{"formula": "KMgSbCl6", "sg": "P312", "case": "(11-20) surface, 13.4 Å film", "xc": "SCAN+rVV10", "remark": "doubtful: it includes the strain energy of another functional's geometry", "surface energy per unit area [J/m2]": 0.2}
{"formula": "(110) IrPtNi₃Al₅ surface", "sg": "P4mm", "case": "8.2 Å film", "xc": "LDA", "remark": "doubtful: it includes the strain energy of another functional's geometry", "surface energy per unit area [J/m2]": 2.0}
{"formula": "LaZr2Ga2", "sg": "I4/mmm", "case": "(100) surface, 6.4 Å film", "xc": "HSE06", "remark": "doubtful: it includes the strain energy of another functional's geometry", "surface energy per unit area [J/m2]": 1.5}
{"formula": "(11-20) SrCaAu₂Zn₂ surface", "sg": "P-3m1", "case": "4.5 Å film", "xc": "r2SCAN+SOC", "remark": "doubtful: it includes the strain energy of another functional's geometry", "surface energy per unit area [J/m2]": 0.8}
{"formula": "(010) HfPt₃Pd₄ surface", "sg": "Immm", "case": "6.0 Å film", "xc": "r2SCAN", "surface energy per unit area [J/m2]": 2.1}
{"formula": "CoPtNi2Si5", "sg": "P3m1", "case": "(11-20) surface, 5.6 Å film", "xc": "PBEsol", "surface energy per unit area [J/m2]": 1.7}
{"formula": "(010) Cd₂Hg₂ZnS₅ surface", "sg": "Cm", "case": "8.1 Å film", "xc": "PBEsol", "surface energy per unit area [J/m2]": 0.3}
{"formula": "(10-10) RhPdAs surface", "sg": "P-62m", "case": "16.7 Å film", "xc": "r2SCAN+D3(BJ)", "surface energy per unit area [J/m2]": 1.9}
{"formula": "(11-20) Nb₂W₃Mo₄ surface", "sg": "P-3m1", "case": "6.7 Å film", "xc": "PBEsol", "surface energy per unit area [J/m2]": 3.3}
{"formula": "(001) HfPo surface", "sg": "Fm-3m", "case": "11.9 Å film", "xc": "PET-MAD-S 1.6 (machine-learned potential)", "surface energy per unit area [J/m2]": -1.2}
{"formula": "(11-20) LaCuS₂ surface", "sg": "P3m1", "case": "8.1 Å film", "xc": "PBEsol", "surface energy per unit area [J/m2]": 0.5}
{"formula": "(110) Zr₂VN₂ surface", "sg": "C2/m", "case": "12.3 Å film", "xc": "r2SCAN", "surface energy per unit area [J/m2]": 2.7}
{"formula": "(100) BiInO₃ surface", "sg": "Pna2₁", "case": "6.0 Å film", "xc": "MACE-MPA-0 (machine-learned potential)", "surface energy per unit area [J/m2]": 0.7}
{"formula": "(100) BaMgS₂ surface", "sg": "Pnma", "case": "3.6 Å film", "xc": "PBEsol", "surface energy per unit area [J/m2]": 0.6}
{"formula": "(100) Fr₄OCl₂ surface", "sg": "I4/mmm", "case": "11.6 Å film", "xc": "HSE06", "surface energy per unit area [J/m2]": 0.1}
{"formula": "(010) Ba₂CaWO₆ surface", "sg": "C2/m", "case": "11.8 Å film", "xc": "SG4", "remark": "doubtful: it includes the strain energy of another functional's geometry", "surface energy per unit area [J/m2]": 0.9}